Simulation summary

With rev-vdW-DF2, we obtain for the reaction MoCl4* → MoCl3* + Cl* on Mo/N-terminated β-Mo2N(001) (remark: it probably has a faster way to split) a Mo-Cl distance in the transition state (breaking bond) of 2.94 Å, a magnitude of the transition state's imaginary frequency (rigid slab) of 99 cm-1, a net Bader charge on the adsorbate in the transition state of -1.43 e and a zero-point correction to the forward barrier of -0.01 eV. With rev-vdW-DF2, we obtain for the reaction MoO2Cl2* + B* → MoO2Cl* + BCl* on Mo(110) a Mo-Cl distance in the transition state (breaking bond) of 3.42 Å, a Cl-B distance in the transition state (forming bond) of 2.49 Å, a magnitude of the transition state's imaginary frequency (rigid slab) of 68 cm-1, a net Bader charge on the adsorbate in the transition state of -2.98 e and a zero-point correction to the forward barrier of -0.02 eV. With rev-vdW-DF2, we obtain for MoOCl4(a) → MoOCl3(a) + Cl(a) on Si-terminated t-MoSi2(112) predosed to a coverage of 12.1 O atoms/nm² (lateral cell area: 1.24 nm²) (remark: the layer has a lower arrangement that the search missed; the surface itself rearranges; may include a further rebuilding of the surface) a Mo-Cl distance in the transition state (breaking bond) of 3.48 Å, a magnitude of the transition state's imaginary frequency (rigid slab) of 21 cm-1, a net Bader charge on the adsorbate in the transition state of -1.24 e and a zero-point correction to the forward barrier of -0.01 eV.